Computed values

Crystal	Space group	Functional	Remark	ΔEf [eV/atom]
PbCd5S4Se2	P3m1, #156	LDA	doubtful: it includes the strain energy of another functional's geometry	-0.54
NOF	P212121	r²SCAN+D3(BJ)	doubtful: it relaxed to a cell whose proportions differ from the given one's by over 8%	-0.48
C6H6N2OTe2	P2_1, #4	r²SCAN+D3(BJ)	-	0.02
Ag2ZnSiSe2Te2	C2, #5	HSE06	-	-0.36